Calculated properties

## Si, substitutional titanium (Ti_Si), charge -1, spin 1/2, about D2d symmetry, nucleus: Si with 4 Si at 2.35 to 2.36 Å, 7.71 Å from the atom with the most spin, mean of 4 alike
PBEsol on HSE06 geometries results
remark: sensitive to the k-mesh; the isotropic part lacks core polarization
²⁹Si Fermi contact term: 0.80 MHz
²⁹Si anisotropic hyperfine parameter b (with A∥ = a + 2b): 0.09 MHz